DFT results

Crystal; System; Method; Remark; Onset energy E_onset of the O K absorption edge at 0.25 Mb (average of the 3 sites with a first coordination shell of 2 In, 1 Ga and 1 Zn, 1 eV broadening, calibrated against the measured ZnO peak) [eV]; Mean O K-edge leading-edge position at 0.25 Mb for the 3 sites with 3 In and 1 Ga in the first coordination shell (1 eV broadening, calibrated to the experimental ZnO peak position) [eV]; Onset energy E_onset of the O K absorption edge at 0.25 Mb (average of the 3 sites with a first coordination shell of 1 In, 1 Ga and 1 Zn, 1 eV broadening, calibrated against the measured ZnO peak) [eV]; O K-edge XAS centroid (528–548 eV, 1 eV broadening, calibrated to the measured ZnO peak, averaged over 32 sites) [eV]; O K-edge NEXAFS centroid position over 528–548 eV, lowest among 32 sites, after broadening by 1 eV and aligning to the peak measured for ZnO [eV]; O K-edge absorption centroid (528–548 eV, 1 eV broadening, calibrated to the measured ZnO peak, maximum over 32 sites) [eV]
amorphous InGaZnO4 (cooled at 3 K/ps); random O atom, defect-free; LAK with a full core hole on r2SCAN geometries; "such values missed their lab check; a learned potential made the glass"; 531.98; 532.08; 531.88; 538.48; 537.64; 539.11